{"compound": "monoclinic MgBe2S3", "space_group": "Cc, No. 9", "system": "lithium atom occupying a beryllium lattice site, site at 0.5 0.24 0.99, multiplicity 4, Wyckoff letter a", "method": "r2SCAN with HSE06 band edges", "remark": "further charges may be stable", "FWHM at room temperature of the luminescence from electron capture by a centre of charge 0 [eV]": 0.45}
{"compound": "Y(SeO3)F", "space_group": "P21/m", "system": "O vacancy, site 2e at 0.08 0.25 0.48", "method": "r2SCAN with HSE06 band edges", "remark": "further charges may be stable", "FWHM at room temperature of the luminescence from electron capture by a centre of charge +1 [eV]": 0.70}